Simulation summary

Formula; Symmetry; Method; Density of electronic states g(E) within roughly 0.2 eV on either side of the Fermi level [states/eV per atom]; Spin polarization near the Fermi level [%]; Highest spin magnetic moment among all atomic sites [μB]
RuPtNi6; Pmm2; r2SCAN meta-GGA; 1.179; -64.83; 1.481